Calculated properties

bare W(110) slab, surface W atom (bonded to 10 W, and to N and C of the adsorbate; 0.1 Å above the adsorbate-free surface's top heavy atom; one of 2 alike) beside intact adsorbed 1,3-dimethylimidazol-2-ylidene, adsorbate coverage of 0.88 per nm² | RPBE ΔSCF on r2SCAN+rVV10 geometries (remark: its lab check passed, but had no case like this) | Fermi-referenced W 4f7/2 XPS binding energy calibrated to a single measured peak 31.48 eV | W 4f7/2 BE shift from the substrate signal 0.09 eV